{"compound": "the reaction Ru(CH3)Cp(CO)2(g) + 8 O2(g) → Ru(s) + 6 CO2(g) + 2 CO(g) + 4 H2O(g)", "method": "CCSD(T) with measured sublimation enthalpies", "enthalpy of reaction at 298 K [eV]": -34.97}